{"formula": "regular Al-O bond near the interface of Al2O3 on cation-terminated In0.5Ga0.5As(001)", "case": "1.3 Å into the amorphous Al2O3 from interface 1, the upper cation-terminated (001) face of In0.5Ga0.5As against Al2O3, total charge 0, reaction: among the atoms of Al-O + H2, a step that breaks Ga-O, O-Al, O-Al and H-H and forms Ga-H, In-O and O-H", "xc": "r2SCAN+rVV10", "remark": "one path at one site in one model; the start differs between HSE06 and r2SCAN; not checked against measurements", "energy difference between final and initial states, E_f − Ei [eV]": 0.87}